RPBE//rev-vdW-DF2 run on NO overlayer on Rh(100), A = 1.16 nm² (remark: a forced packing, past saturation) finished: mean energy of adsorption per adsorbed species at 14.6 nm⁻² (more negative = stronger binding, zero = unbound) = -1.26 eV
DD-PBE0 on HSE06 geometries run on hafnon (hafnium silicate), Sn_Hf center, charge +1, spin 1/2, about C1 symmetry, nucleus: Si with 4 O at 1.61 to 1.66 Å, 2.94 Å from the atom with the most spin (remark: the isotropic part lacks core polarization) finished: ²⁹Si Fermi contact term = 12.4 MHz, anisotropic ²⁹Si hyperfine constant b (A∥ = a + 2b) = -0.54 MHz
PBE0-D3(BJ)//ωB97X-D3(BJ) run on the product complex of the gas-phase abstraction Sc(Me-amd)3 + OH → Sc(CH3NC(CH3)NCH2)(Me-amd)2 + H2O, doublet; Me-amd: N,N'-dimethylacetamidinate (remark: not checked against measurements) finished: relative enthalpy ΔH at 298 K (isolated reactants taken as zero) = -174.2 kJ mol⁻¹
harmonic transition-state theory on optB88-vdW//rev-vdW-DF2 run on reaction Ru(EtCp)2* → Ru(cyclo[C(CH2CH3)CCHCHCH])(EtCp)* + H* on Ru(10-15) precovered with 11.8 H per nm², A = 1.69 nm² (remark: the same calculation in rev-vdW-DF2 missed its lab check on clean surfaces' barriers; an adsorbate's ring lies on the surface, and has nearly left its metal; an adsorbed state may be short-lived; may be too fast, as any rise to the separated fragments isn't counted) finished: 200 °C forward rate constant, log10(k/s⁻¹) = 3.3, 300 °C forward rate constant, log10(k/s⁻¹) = 5.1, 400 °C forward rate constant, log10(k/s⁻¹) = 6.4
PBEsol on HSE06 geometries run on B1 magnesium oxide, B_Mg–Ti_Mg center, charge +1, spin 1, about C1 symmetry, nucleus: O with 5 Mg at 2.05 to 2.13 Å and 1 Ti at 2.20 Å, 2.2 Å from the atom with the most spin finished: ¹⁷O A_iso = 0.41 MHz, axial component of the ¹⁷O hyperfine tensor, (A∥ − A_iso)/2 = 1.52 MHz, ¹⁷O nuclear quadrupole coupling e²Qq/h = -0.67 MHz, N↑ − N↓ in the atom's Voronoi cell = 0.047 electrons
LAK on r²SCAN geometries run on amorphous InGaZnO_x (In/Ga/Zn molar ratio 1/1/2), In atom (neighbours O at 2.10, 2.11, 2.12, 2.14 and 2.36 Å; nearest metal Ga at 3.22 Å; 4.22 Å from the defect) at an O vacancy with one H 3.6 Å away (charge 0; as H on metal; the missing O was bonded to 1 In, 1 Ga and 2 Zn; the metals nearest to the vacant site are In at 2.0 Å, In at 2.0 Å, Zn at 2.1 Å, Ga at 2.6 Å and Zn at 3.3 Å) (remark: a learned potential made the glass; it may ionize in a larger cell; this form is never the stable one in HSE06) finished: site-projected s spin magnetisation (PAW sphere) = 0.005 electrons, p component of the local spin magnetization in the PAW sphere = 0.001 electrons, on-site d spin population (PAW sphere) = 0.000 electrons
LDA on PBEsol geometries run on CuAl2 (copper dialuminide) (I4/mcm, #140), randomly distributed Mo_Al substitutional defects, Al-site fraction 9%, overall site fraction 6.2/100 finished: Fermi-level DOS per atom = 0.38 states/(eV atom)
PBEsol on HSE06 geometries run on GaN(0001)–Al2SiO5 interface structure, Ga dangling bond (backed by three N) (charge 0; spin moment 1 μB; 0.8 Å into the GaN from the interface at the Ga face (0001) of GaN; nearest its centre are Ga at 0.0 Å, N at 2.0 Å and N at 2.0 Å) in a stack (remark: atoms' shifts narrowly missed their lab check; one small model of the interface) finished: initial-state ΔBE(Ga 2p) due to the defect (avg. of 2 atoms, higher ΔBE of 2 site types 3.2 Å from defect center) = 0.03 eV, mean initial-state Ga 2p core-electron binding energy shift (ΔCEBE) induced by the defect on 2 atoms lying 3.3 Å from its centre, the lower in value of 2 classes at that radius = -0.04 eV, initial-state ΔBE(Ga 2p) due to the defect (avg. of 2 atoms, higher ΔBE of 2 site types 3.3 Å from defect center) = 0.07 eV, defect-induced initial-state N 1s CLS of a single atom at 3.3 Å from the centre of the defect = 0.01 eV, initial-state contribution to the defect-induced O 1s binding-energy shift ΔE_B of an individual atom 3.6 Å from the defect center (algebraically lower of 2 distinct shifts at that distance) = 0.01 eV, defect-induced O 1s XPS binding energy shift in the initial-state approximation for the one atom of the higher-valued of 2 types located 3.6 Å from the center of the defect = 0.13 eV
HSE06 (partly with r²SCAN force constants) + T-matrix run on ZnInGaO4 (indium gallium zinc oxide) (R3m, #160), Y_Ga center, ordered model, charge q = 0 (remark: not checked against measurements; the real, disordered material conducts heat much less well) finished: lowest resonance frequency of phonon scattering from scattering phase shifts, sharp and broad resonances alike = 3.9 THz
PBE0-D3(BJ) on r²SCAN+rVV10 geometries run on ZrSiO4 in the amorphous state, reaction Si-O + H2 → Si-H + H-O of one molecule with one Si-O bond, one representative site, d(Si–O) = 1.64 Å, ∠Si–O–Si = 120°, attacked Si bound to 4 O, leaving O to 2 Si (remark: barely checked against measurements; a learned potential made the glass; other bonds change too; probably about 0.2 eV too low, to judge by coupled cluster on molecules; the search is unsure in glasses with a metal; the highest of 2 saddles) finished: transition state energy E_TS (referenced to the free gas and pristine glass) = 2.38 eV, E_a (from the molecule's lowest state next to the bond) = 2.33 eV
HSE06-D3(BJ)//r²SCAN+rVV10 run on bare wurtzite ZnO(10-10), ligand transfer O* + SOBr2 → O-SOBr* + Br*, which hands Br to a top Zn atom (originally bonded to 3 O), 1.34 nm² cell (remark: not checked against measurements; a higher saddle may lie on the way; a lower path may exist; other bonds change too; the saddle covers only a later part of the step) finished: E_a from the initial state of the path = 0.08 eV, energy of the transition state relative to the isolated reactants = -3.30 eV
PBE0-D4//rev-vdW-DF2 run on sublimation 1/2 Ga2(CH2SiMe3)4(OSiMe3)2(s) → GaC11H31OSi3(g) (CH2SiMe3 has SMILES C[Si](C)(C)[CH2-]), molecular crystal, sp. gr. P-1, Z(primitive) = 2, assumed isotypic with the In analogue (remark: the same calculation in rev-vdW-DF2 missed its lab check on differences between like compounds) finished: E_sub (no ZPE or thermal corrections) = 157.8 kJ mol⁻¹, enthalpy of sublimation at 298 K, estimated as the static sublimation energy minus 2RT = 152.8 kJ mol⁻¹
optB86b-vdW on r²SCAN geometries run on VN (P-6m2), Ir migration by the interstitial mechanism (remark: not checked against measurements; a lower path may be missing) finished: migration energy along [001] = 0.93 eV, E_m (3D), upper bound = 1.21 eV, formation energy of the highest transition state for Ir migration, referenced to bulk Ir = 14.13 eV
DD-PBE0 on HSE06 geometries run on diamond cubic silicon, Zn_Si–Cr_i center, charge 0, spin 2, about Cs symmetry, nucleus: Si with 3 Si at 2.34 to 2.36 Å, 1 Zn at 2.53 Å and 1 Cr at 2.61 Å, 2.61 Å from the atom with the most spin, mean of 2 alike (remark: the isotropic part lacks core polarization) finished: ²⁹Si Fermi contact term = 16.3 MHz, anisotropic ²⁹Si hyperfine constant b (A∥ = a + 2b) = 2.45 MHz
r²SCAN+rVV10 run on La2Si2O7 in the amorphous state, one Ne atom, at one cell's bottleneck, in a ring of 3 La, 1 Si and 4 O atoms, centred 1.3 Å from the nearest atom of the undisturbed glass, closest contact Ne to O 2.42 Å (remark: not checked against measurements; a learned potential made the glass; bonds of the glass change; a structure isn't fully relaxed) finished: bottleneck energy of the easiest diffusion path through the glass, relative to the most stable site = 1.56 eV
r²SCAN run on amorphous gallium-zinc oxide (2:1 Ga:Zn), O atom (bonded to 2 Ga and 1 Zn; 2.20 Å from the defect) at interstitial H (charge -1; as a hydroxyl; nearest metals Ga at 2.5 Å, Ga at 2.5 Å, Ga at 2.6 Å, Ga at 3.0 Å and Ga at 3.1 Å) (remark: such values missed their lab check; a learned potential made the glass; metals trap two of the electrons; includes a lasting rearrangement of the glass) finished: NQCC C_Q for ¹⁷O = 5.50 MHz, EFG asymmetry parameter η = 0.64
binary-encounter-Bethe (BEB) theory on G0W0 levels//ωB97X-D3(BJ) run on gaseous MoOCl3, name: trichlorooxomolybdenum (remark: not checked against measurements) finished: total electron ionization cross section at 10 eV = 0.0492 Å², total electron ionization cross section at 12 eV = 0.185 Å², total electron ionization cross section at 15 eV = 1.81 Å², total electron ionization cross section at 20 eV = 5.66 Å², total electron ionization cross section at 30 eV = 10.7 Å², total electron ionization cross section at 50 eV = 14.8 Å²
ωB97M-V//ωB97X-D3(BJ) run on gaseous WCl5(NEt2), name: pentachloro(diethylamido)tungsten finished: contribution of tungsten 5d atomic orbitals to the molecular orbital holding the excess electron in the relaxed anion = 68 %, contribution of chlorine 3p atomic orbitals to the molecular orbital holding the excess electron in the relaxed anion = 26 %, r_rms (added-electron orbital, anion at its optimized geometry) = 1.7 Å
r²SCAN+rVV10 run on amorphous GeO2, one HF molecule, at one cell's bottleneck, centred 1.33 Å from the nearest atom of the undisturbed glass, closest contact H to O 1.31 Å (remark: not checked against measurements; a learned potential made the glass; the gas reacts beyond the saddle; one of the path's saddles is unconfirmed, so the barrier may be too low) finished: percolation barrier for permeation through the glass, measured from the free gas = 0.13 eV, bottleneck energy of the easiest diffusion path through the glass, relative to the most stable site = 0.79 eV, ΔZPE (permeation barrier) = 0.05 eV
HSE06//r²SCAN+rVV10 run on β-Si3N4(10-10) with 4.5 NH2 and 4.5 NH per nm², after adsorbing 6.0 HF per nm², removal of one surface atom as NH3(g), cell area 1.32 nm² (remark: not checked against measurements; an upper bound) finished: minimum removal energy over the sites sampled, any ligands coming from the surface = 0.34 eV
r²SCAN run on tantalum aluminum carbide Ta2AlC (P63/mmc, #194), interstitial niobium diffusion finished: μ(Nb) in the lowest-energy state = 0 Bohr magnetons, ΔV_rel (ground state) = 17.2 Å³, minimum Nb-Al distance in the ground state = 2.81 Å, minimum Nb-Ta distance in the ground state = 2.90 Å
RPBE//r²SCAN+rVV10 run on NiCl2(10-14) + 1 NiCl2 unit, reaction NiBr2* → NiBr2(g) at the added Ni atom (originally bonded to 4 Cl), cell area 1.44 nm² (remark: not checked against measurements; its electronic state is in doubt) finished: E_des of the etch product = 0.07 eV
transition-state theory with Eckart tunneling on PBE0-D3(BJ)//ωB97X-D3(BJ) run on gas-phase reaction Ni(dmap)2 + CH3 → Ni(CH3N(CH2)CH2CH(CH3)O)(dmap) + CH4, dmap: 1-dimethylamino-2-propoxide (remark: not checked against measurements; spin-contaminated) finished: log10 k_HPL at 100 °C (k in cm³/molecule/s) = -16.8, log10 k_HPL at 200 °C (k in cm³/molecule/s) = -16.1, log10 k_HPL at 300 °C (k in cm³/molecule/s) = -15.6, log10 k_HPL at 400 °C (k in cm³/molecule/s) = -15.2
optB88-vdW//rev-vdW-DF2 run on HI on the Al-terminated (110) surface of Al3Ti precovered with 6.4 I/nm², A = 1.4 nm² (remark: the same calculation in rev-vdW-DF2 missed its lab check on clean surfaces; the layer has a lower arrangement that the search missed) finished: adsorption energy E_ads (negative = bound) = -0.33 eV
HSE06-D3(BJ)//r²SCAN+rVV10 run on OH-terminated α-cristobalite SiO2(101) with 4.9 OH nm⁻² as single silanols, reaction O-Si(SiCl3)Cl2* + glycol → O-Si(SiCl3)Cl(OCH2CH2OH)* + HCl (co-reactant's ligand exchange; following O-H* + Si2Cl6 → O-Si(SiCl3)Cl2* + HCl; the grafted Si is bonded to one O of the surface; SiCl3 = trichlorosilyl), simulation cell of area 1.63 nm² (remark: r2SCAN+rVV10 missed its lab check on barriers; a higher saddle may lie on the way) finished: energy barrier relative to the adsorbed reactants = 0.68 eV, ΔE‡ relative to separated reactants = -0.31 eV, reverse barrier from the adsorbed products = 0.51 eV, overall E_a (max. rise from any state to a later state, incl. desorption) = 0.71 eV
ωB97M-V/SMD//B3LYP-D4 run on the second transition state in the aqueous cleavage of the Si-N bond of Si(NH2)3-NH2 (a cluster model of silicon nitride) by water, no further explicit waters, etchant at 1 mol/L, associative path; at this point: Si-N breaks finished: Si–N(leaving group) Wiberg bond index = 0.13, IAO net charge q(Si) of the central atom = 1.77 e, IAO partial charge of the leaving nitrogen atom = -0.83 e
DD-PBE0 on HSE06 geometries run on monoclinic hafnia, Si_Hf–Cu_i center, charge 0, spin 1/2, about C1 symmetry, nucleus: Cu with 5 O at 2.02 to 2.23 Å, 1 Si at 2.16 Å and 2 Hf at 2.71 to 2.81 Å, part of the defect and with the most spin finished: N↑ − N↓ in the atom's Voronoi cell = 0.380 electrons
HSE06 run on missing O atom with F added, near the boundary of amorphous HfO2 on amorphous InGa3Zn2O8, at a depth of 0.7 Å in amorphous InGa3Zn2O8 from interface 1 (remark: one site in one model; a nearby site is lower; a lower state of another sort isn't counted; a lower structure may be missing; not checked against measurements) finished: binding energy (positive if bound) relative to interstitial F 5.4 Å into the amorphous InGa3Zn2O8, Fermi level at the VBM of amorphous InGa3Zn2O8 = 1.18 eV, binding energy (positive if bound) relative to interstitial F 5.4 Å into the amorphous InGa3Zn2O8, Fermi level at mid-gap of amorphous InGa3Zn2O8 = 1.18 eV
ωB97X-D3(BJ) run on Ti(CH3)Cl3 + HCOOH → Ti(HCOO)Cl3 + CH4 (gas-phase protonolysis) finished: distance between the Ti and C atoms of the reacting bond in the first reactant = 2.01 Å, Mayer bond order of the first reactant's reacting titanium–carbon bond = 1.20, Ti Hirshfeld charge (first reactant) = 0.45 e, separation between the H and O atoms of the second reactant's reacting bond = 0.97 Å, Mayer bond index for the H-O bond that reacts in the second reactant = 0.95
r²SCAN-D4//ωB97X-D3(BJ) run on the gas-phase dissociation TeCl(NiPr2) → Te(NiPr2) + Cl (remark: not checked against measurements) finished: bond dissociation energy at 0 K = 2.72 eV
PBEsol on r²SCAN geometries run on TiB2 (P6/mmm), Zn migration by the interstitial mechanism (remark: not checked against measurements; may not be converged with the cell's size) finished: formation energy of the highest transition state for Zn migration, referenced to bulk Zn = 10.66 eV
PBE0-D3(BJ) run on gas-phase reaction Zr(NiPr2)(OMe)3 → Zr(NHiPr)(OMe)3 + propene (remark: not checked against measurements) finished: entropy of activation at 298 K and 1 bar (one step) = -12 J/(mol K)